First-principles data

At the r2SCAN+rVV10 level, the reaction [C8H17O3P]H* + HfCp(NMe2)3 → [C8H17O3P]Hf(C5H5)(NMe2)2* + HNMe2 (HfCp(NMe2)3 = (cyclopentadienyl)tris(dimethylamido)hafnium) at a full inhibitor layer of octylphosphonic acid (bound by OctPO3H2 + OH* → PC8H17O3* + H* + H2O; 5.0 per nm²), less one molecule per cell, on amorphous HfO2 with 6.7 OH/nm² (1.19 nm² cell) (remark: not checked against measurements; from a constrained structure, not a true saddle; one patch of a glass that a learned potential made; the reference layer relaxed to a lower form) shows an ETS − E(separated reactants) of 3.96 eV and a reaction barrier from the adsorbed state of 4.74 eV.
According to optB88-vdW//r2SCAN+rVV10, the reaction [C8H17S]* + Hf(NMe2)4 → NMe2* + [C8H17S]Hf(NMe2)3 (Hf(NMe2)4 = tetrakis(dimethylamido)hafnium) at a full inhibitor layer of 1-octanethiol (bound by OctSH → C8H17S* + ½ H2; 6.1 per nm²) on bare W(110) (1.48 nm² cell) (remark: not checked against measurements; an inhibitor lifts off the surface, over an unknown barrier; from a constrained structure, not a true saddle) has an ETS − E(separated reactants) of 10.19 eV and a reaction barrier from the adsorbed state of 10.89 eV.
At the optB88-vdW//r2SCAN+rVV10 level, the reaction HfCp(NMe2)3 → Hf(C5H5)(NMe2)2* + NMe2* (HfCp(NMe2)3 = (cyclopentadienyl)tris(dimethylamido)hafnium) at a full inhibitor layer of octylphosphonic acid (bound by OctPO3H2 → PC8H18O3* + ½ H2; 5.7 per nm²), less one molecule per cell, on bare Ru(0001) surface (1.57 nm² cell) (remark: not checked against measurements; a surface atom is drawn up, over an unknown barrier; from a constrained structure, not a true saddle; the reference layer relaxed to a lower form) shows an ETS − E(separated reactants) of 6.90 eV, a reaction barrier from the adsorbed state of 7.91 eV and a transition-state destabilization by the inhibitor (positive if raised), inhibited minus uninhibited surface at their respective best sites of 8.61 eV.
At the optB88-vdW//r2SCAN+rVV10 level, the reaction Ru(chd)(CO)3 → Ru(chd)(CO)2* + CO* (Ru(chd)(CO)3 = tricarbonyl(1,3-cyclohexadiene)ruthenium) at a full inhibitor layer of aniline (bound by aniline → C6H6N* + ½ H2; 4.5 per nm²) on TiN(100) (clean surface) (1.78 nm² cell) (remark: not checked against measurements; from a constrained structure, not a true saddle) shows an ETS − E(separated reactants) of 3.98 eV, a reaction barrier from the adsorbed state of 4.60 eV and a transition-state destabilization by the inhibitor (positive if raised), inhibited minus uninhibited surface at their respective best sites of 4.73 eV.